Computed values

acetylacetone (enol) adsorbed on amorphous HfO2 with 6.7 F per nm² (associative (non-dissociative) adsorption at 0.84 nm⁻²) was studied in HSE06-D3//r²SCAN+rVV10 (remark: not checked against measurements; one small patch, and a learned potential made the glass; the surface is metastable, as it has a lower form), where its adsorption energy E_ads (negative = exothermic) equals -1.72 eV.
HCOOH on a clean silicon (100) surface, p(2×2) reconstruction with asymmetric (buckled) dimers (associative (non-dissociative) adsorption at 0.85 nm⁻²) was studied in ωB97M-V//r²SCAN+rVV10 (remark: the same calculation in r2SCAN+rVV10 missed its lab check; at best metastable, as a reacted form is lower in r2SCAN+rVV10), where its adsorption energy E_ads (negative = exothermic) equals -1.72 eV.
H2S adsorbed on bare tetragonal SrTiO3(001) with TiO2 termination (associative (non-dissociative) adsorption at 0.83 nm⁻²) was studied in ωB97M-V//r²SCAN+rVV10 (remark: not checked against measurements; the real surface's reconstruction is left out), where its adsorption energy E_ads (negative = exothermic) equals -0.68 eV.
adsorbed AlH2Cl on Al/Ir-terminated IrAl(110) was studied in RPBE//rev-vdW-DF2 (remark: the same calculation in rev-vdW-DF2 missed its lab check; a bond is so stretched that an adsorbate may be little more than its pieces), where its E_ads (negative if bound) equals -3.09 eV and its formation energy relative to Al(s), HCl(g) and H2(g) equals -3.30 eV.
Within ωB97M-V//r²SCAN+rVV10, NH3 adsorbed on bare AlN(10-10) (coverage 1.08 per nm², intact) (remark: not checked against measurements) is found to have an adsorption energy E_ads (negative = exothermic) of -1.88 eV.
Within RPA+rSE@PBEsol//r²SCAN+rVV10, RuCp2 adsorbed on α-cristobalite SiO2(101) with 4.9 single silanols per nm² (associative (non-dissociative) adsorption at 0.61 nm⁻²) (remark: not checked against measurements) is found to have an adsorption energy E_ads (negative = exothermic) of -0.74 eV.
Mo(NtBu)2(NMe2)2 adsorbed on bare Co(0001) (associative (non-dissociative) adsorption at 0.68 nm⁻²) was studied in r²SCAN+rVV10 (remark: this method missed its lab check; partly dissociated, with a bond stretched by over 18%), where its adsorption energy E_ads (negative = exothermic) equals -2.83 eV.
Within vdW-DF2, SiMe3(NEt2) adsorbed on Ru(0001), with a quarter layer of O in hcp hollows (2×2) (associative (non-dissociative) adsorption at 0.99 nm⁻²) (remark: not checked against measurements) is found to have an adsorption energy E_ads (negative = exothermic) of -0.80 eV.
thiophene adsorbed on hydroxylated α-Al2O3(0001), with 15.3 bridging OH per nm² (associative (non-dissociative) adsorption at 0.73 nm⁻²) was studied in HSE06-D3//r²SCAN+rVV10 (remark: not checked against measurements), where its adsorption energy E_ads (negative = exothermic) equals -0.58 eV.
AsH3 on hydroxylated monoclinic ZrO2(-111) with 4.5 bridging OH per nm² (associative (non-dissociative) adsorption at 0.75 nm⁻²) was studied in RPBE-D3//r²SCAN+rVV10 (remark: not checked against measurements), where its adsorption energy E_ads (negative = exothermic) equals -0.47 eV.
HNEtMe adsorbed on bare Rh(111) (associative (non-dissociative) adsorption at 1.01 nm⁻²) was studied in r²SCAN+rVV10 (remark: this method missed its lab check), where its adsorption energy E_ads (negative = exothermic) equals -1.65 eV.
Ni(acac)2 adsorbed on Ni/Si-terminated NiSi(111) precovered with 2.6 Si per nm² (1.54 nm² cell, acac: acetylacetonate) was studied in rev-vdW-DF2 (remark: this method missed its lab check on clean surfaces), where its E_ads (negative if bound) equals -1.69 eV.
Within RPBE//rev-vdW-DF2, NO adsorbed on Si-terminated C49-TiSi2(021) (axes a < c < b) (remark: the same calculation in rev-vdW-DF2 missed its lab check; the surface itself rearranges) is found to have an E_ads (negative if bound) of -1.73 eV and a ΔE_form with NH3, H2O and H2 gases as the energy reference of 2.36 eV.
Within vdW-DF2, TiBr4 adsorbed on bare Cu(111) (coverage 1.14 per nm², intact) (remark: the same calculation in r2SCAN+rVV10 missed its lab check) is found to have an adsorption energy E_ads (negative = exothermic) of -0.27 eV.
Within r²SCAN+rVV10, HCOOH(ads) on a-InGaZnO4, OH site density 6.9 /nm² (associative (non-dissociative) adsorption at 0.86 nm⁻²) (remark: not checked against measurements; one small patch, and a learned potential made the glass; the surface is metastable, as it has a lower form) is found to have an adsorption energy E_ads (negative = exothermic) of -1.24 eV.
CH3CCH adsorbed on the Si-terminated Mo3Si(110) surface was studied in r²SCAN+rVV10//rev-vdW-DF2 (remark: the same calculation in rev-vdW-DF2 missed its lab check), where its E_ads (negative if bound) equals -2.30 eV and its formation energy (reference species: CH4(g), H2(g)) equals 3.01 eV.
Within HSE06-D3//r²SCAN+rVV10, the NF3 adsorption complex on Si0.5Ge0.5(100)-(2x1) at an chlorine coverage of one atom per dimer atom (associative (non-dissociative) adsorption at 0.82 nm⁻²) (remark: not checked against measurements; one random arrangement of the alloy; at best metastable, as a reacted form is lower in r2SCAN+rVV10) is found to have an adsorption energy E_ads (negative = exothermic) of -0.11 eV.
WI3 adsorbed on Si-terminated tetragonal WSi2(112) was studied in optB88-vdW//rev-vdW-DF2 (remark: the same calculation in rev-vdW-DF2 missed its lab check), where its E_ads (negative if bound) equals -5.88 eV and its formation energy relative to W(s), HI(g) and H2(g) equals -4.28 eV.
Within r²SCAN+rVV10, Mo(CO)6 on clean Pt(111) (associative (non-dissociative) adsorption at 0.94 nm⁻²) (remark: this method missed its lab check; the program warned about an electronic state; at best metastable, as a reacted form is lower in r2SCAN+rVV10) is found to have an adsorption energy E_ads (negative = exothermic) of -2.95 eV.
adsorbed AlH2(CH2CHCH2) on Al/Co-terminated CoAl(110) was studied in rev-vdW-DF2 (remark: this method missed its lab check; some starts fell apart, so it may be short-lived), where its E_ads (negative if bound) equals -3.58 eV and its formation energy relative to Al(s), CH4(g) and H2(g) equals 0.52 eV.
Within r²SCAN+rVV10//rev-vdW-DF2, adsorbed TiCl3 on N/Ti-terminated TiN(100) (remark: the same calculation in rev-vdW-DF2 missed its lab check) is found to have an E_ads (negative if bound) of -3.58 eV and a formation energy relative to Ti(s), HCl(g) and H2(g) of -6.62 eV.
SiH3Cl on the Si-terminated tetragonal MoSi2(112) surface at an initial O coverage of 12.1 atoms/nm² (1.24 nm² of surface per periodic cell) was studied in rev-vdW-DF2 (remark: this method missed its lab check on clean surfaces; the surface itself rearranges; the layer has a lower arrangement that the search missed; may include a further rebuilding of the surface), where its E_ads (negative if bound) equals -0.56 eV.
InMe3 adsorbed on GaN(0001), with OH on three in four of the top Ga atoms and H2O on the rest (associative (non-dissociative) adsorption at 0.95 nm⁻²) was studied in ωB97M-V//r²SCAN+rVV10 (remark: not checked against measurements; the slab has an unscreened polarization field; the surface is metastable, as it has a lower form; a bond of the surface opens), where its adsorption energy E_ads (negative = exothermic) equals -0.92 eV.
Within HSE06-D3//r²SCAN+rVV10, Si(nPr)Cl3 adsorbed on amorphous Si2N2O with 1.7 NH2, 3.4 OH and 3.4 NH per nm² (associative (non-dissociative) adsorption at 0.85 nm⁻²) (remark: not checked against measurements; one small patch, and a learned potential made the glass; the surface is metastable, as it has a lower form) is found to have an adsorption energy E_ads (negative = exothermic) of -0.75 eV.
adsorbed SiCl3F on Co/Si-terminated CoSi(100) was studied in RPBE//rev-vdW-DF2 (remark: the same calculation in rev-vdW-DF2 missed its lab check), where its E_ads (negative if bound) equals 0.27 eV and its formation energy w.r.t. HF(g) + SiH4(g) + HCl(g) + H2(g) equals -2.95 eV.
CO2 on a-Si3N4 with 4.3 NH2 and 4.3 NH per nm² (associative (non-dissociative) adsorption at 0.86 nm⁻²) was studied in ωB97M-V//r²SCAN+rVV10 (remark: not checked against measurements; one small patch, and a learned potential made the glass; the surface is metastable, as it has a lower form; at best metastable, as a reacted form is lower in r2SCAN+rVV10), where its adsorption energy E_ads (negative = exothermic) equals -0.48 eV.
Within RPBE//rev-vdW-DF2, SiF3N(CH3)2 adsorbed on Si-terminated MnP-type RhSi(011) (axes b < a < c) (remark: the same calculation in rev-vdW-DF2 missed its lab check) is found to have an E_ads (negative if bound) of 0.19 eV and a ΔE_form against gas-phase CH4, NH3, SiH4, HF and H2 of -1.46 eV.
N(CH3)3 adsorbed on the Al-terminated θ-CuAl2(001) surface was studied in rev-vdW-DF2 (remark: this method missed its lab check), where its E_ads (negative if bound) equals -0.98 eV and its ΔE_form with CH4, NH3 and H2 gases as the energy reference equals 1.64 eV.
RuO4 on the clean rutile TiO2(110) surface (associative (non-dissociative) adsorption at 0.87 nm⁻²) was studied in rev-vdW-DF2//r²SCAN+rVV10 (remark: not checked against measurements; depends on the slab's thickness), where its adsorption energy E_ads (negative = exothermic) equals -0.78 eV.
Within r²SCAN+rVV10, Ge(100)-(2×1) with one Cl on each dimer atom and adsorbed HfCl4 (associative (non-dissociative) adsorption at 0.78 nm⁻²) (remark: not checked against measurements) is found to have an adsorption energy E_ads (negative = exothermic) of -0.40 eV.